Simulation summary

In experiments on undoped Cs2Hg3Se4 (Ibam), the band gap is 2.1 eV. Calculations on a neutral Cs interstitial (Cs(i)) in Cs2Hg3Se4 in C2/m (calculated in a cell of 36 atoms) with HSE06 hybrid DFT yield a calculated widest band gap in the vicinity of the Fermi level of 1.110 eV, a calculated E_LUMO − E_HOMO of 0.248 eV, a net spin magnetization integrated over the cell of 1 Bohr magnetons and a maximum spin magnetic moment on a single atom of 0.206 Bohr magnetons.
Calculations on N substituting for O in Na2TlPO4 in I-42m (1 in 16) with HSE06 hybrid DFT yield a calculated widest band gap in the vicinity of the Fermi level of 2.228 eV, a calculated E_LUMO − E_HOMO of 1.639 eV, a net spin magnetization integrated over the cell of 1 Bohr magnetons and a maximum spin magnetic moment on a single atom of 0.475 Bohr magnetons.
With DSH, we obtain for neutral Si on the Ge site (Si(Ge)) in Zn2GeSiN4 in Pm (calculated in a cell of 32 atoms) a calculated widest band gap in the vicinity of the Fermi level of 2.743 eV and a calculated E_LUMO − E_HOMO of 2.743 eV.
With HSE06 hybrid DFT, we obtain for a neutral Sn interstitial (Sn(i)) in Ca2SnSe4 in Cmmm (calculated in a cell of 28 atoms) a calculated widest band gap in the vicinity of the Fermi level of 0.561 eV and a calculated E_LUMO − E_HOMO of 0.000 eV.
In experiments on undoped CdGeP2 (chalcopyrite, I-42d), the band gap is 1.8 eV (298 K). Calculations on a Zn-on-Ge substitution (Zn(Ge)) in chalcopyrite cadmium germanium phosphide (1 out of 8) with HSE06 hybrid DFT yield a calculated widest band gap in the vicinity of the Fermi level of 1.633 eV and a calculated E_LUMO − E_HOMO of 0.000 eV.
Calculations on an atomically thin sheet of HfZr2S6 with HSE12s yield a calculated widest band gap in the vicinity of the Fermi level of 2.101 eV and a calculated E_LUMO − E_HOMO of 2.101 eV.
Calculations on a H-on-O substitution (H(O)) (site 3 of 4) in Ag2CuAsO4 in P1 (1 out of 16) with HSE06 hybrid DFT (remark: doubtful) yield a calculated widest band gap in the vicinity of the Fermi level of 1.548 eV.
With M05-2X, we obtain for a Nb-on-Zr substitution (Nb(Zr)) in cubic magnesium hexafluorozirconate (1 out of 4) (remark: doubtful) a calculated widest band gap in the vicinity of the Fermi level of 6.039 eV.